compound	symmetry	functional	remark	formation energy [eV/atom]
WSeTe	P1	r2SCAN+D3(BJ)	doubtful: it includes the strain energy of another functional's geometry	-0.3
Ni7Ga3	C2/m	DFT-r2SCAN	doubtful: it includes the strain energy of another functional's geometry	-0.3
Fe4Co3Pt	#139	DFT-PBEsol	-	0.0
TaTiVZrS8	#10	SOGGA11	doubtful: it includes the strain energy of another functional's geometry	-1.1
CaRu2BSi2	P4/mmm	PET-OMAD-S (machine-learned potential)	-	-0.6
ordered Hf0.5Zr0.5V3Ge2	#38	PET-OMat-S (machine-learned potential)	-	-0.4
GeSb3	#166	DFT-r2SCAN	-	0.1
CaAuZn2Ga	#107	DFT-PBEsol	-	-0.4
CaSnZn2O4	Pmm2	DFT-r2SCAN	-	-1.8
C12H24P2Te2	P-1	r2SCAN+D3(BJ)	-	-0.1
K2PbSnGeTe4	#8	mBEEF	doubtful: it includes the strain energy of another functional's geometry	-0.6
Mn3HgS2Se2	#160	DFT (LDA)	doubtful: it includes the strain energy of another functional's geometry	-0.1
InAlGe2O7	#12	WC	doubtful: it includes the strain energy of another functional's geometry	-2.0
C13H6S12	#2	r2SCAN+D3(BJ)	-	0.1
MnNi5	#189	RPA@PBEsol	doubtful: it includes the strain energy of another functional's geometry	0.0
Co2NiIn2	#160	DFT-HSE06	-	-0.1
ZrNiAgSi2	I-4m2	DFT-PBEsol	-	-0.5
ordered Sn0.375Ge0.625Te	#8	DFT-r2SCAN	doubtful: it includes the strain energy of another functional's geometry	-0.1
NbW2Te6	#8	rVV10	-	-0.1
ordered SnS0.8Se1.2	#12	DFT (LDA)	doubtful: it includes the strain energy of another functional's geometry	-0.4
La3NbO7	#62	DFT-PBEsol	-	-3.4
CuGeO3	#161	r2SCAN+D3(BJ)	doubtful: it includes the strain energy of another functional's geometry	-1.3
CrPtPdNi	#10	DFT-PBEsol	not the ground state	0.0
NiAu5In2	#25	DFT-r2SCAN	-	-0.1